Simulation summary

Crystal, Case, Method, Remark, Result
the aqueous equilibrium [La(H2O)9]³⁺ + NO3⁻ ⇌ [La(NO3)(H2O)7]²⁺ + 2 H2O, "ligand, in any protonation state: nitrate", r2SCAN-D4/SMD//B3LYP-D4 with no outer waters, the same calculation in ωB97M-V/SMD missed its lab check; the method's mean absolute error on like measurements is 8.8 log units, log10 of the stability constant at 25 °C 0.7
"Si0.5Ge0.5(100)-(2×1), with one Cl on each dimer atom", "etch step (*Si)SiCl3 + *Ge-Cl → *Si-*Ge + SiCl4(g), where the two that stay were already bonded before the step (SiCl4 leaving, with a neighbour's Cl; once the site has reacted with 2 HCl), 1.22 nm² cell", RPBE//r2SCAN+rVV10, not checked against measurements; includes the strain of a crowded layer; one random arrangement of the alloy, "reaction energy to the adsorbed products, before desorption -0.84 eV"
gaseous GaH2(PH3), name: dihydrido(phosphine)gallium, r2SCAN-D4//ωB97X-D3(BJ), not checked against measurements, ionisation energy (vertical) 6.90 eV; ionization energy (adiabatic) 6.09 eV; EA_v 0.45 eV; adiabatic EA 0.95 eV; first VDE of the corresponding monoanion 1.32 eV
amorphous In-Ga-Zn oxide (In:Ga:Zn = 1:1:4), "In atom (bonded to 6 O at 2.16 to 2.36 Å), defect-free, quenched sample 4", r²SCAN, "such values missed their lab check, which had only other elements; a learned potential made the glass", ¹¹⁵In quadrupole coupling C_Q (eQV_zz/h) 184 MHz; quadrupolar asymmetry 0.16